Computed values

Formula, Space group, Case, Method, BSE core-exciton binding energy of the first P K-edge peak [eV], X-ray linear dichroism (XLD) at the phosphorus K edge [Mb]
Na2Al2(PO4)2(SO4), Cc, element: P, BSE on r²SCAN, 0.9, 0.29